DFT results

Task: estimate the PBEsol result for La4Hf2TiO12 (R-3).
Answer: E_form -3.6 eV per atom

Task: estimate the LDA result for ZrSnSSe3 (Pm) (remark: doubtful: it includes the strain energy of another functional's geometry).
Answer: E_form -0.9 eV per atom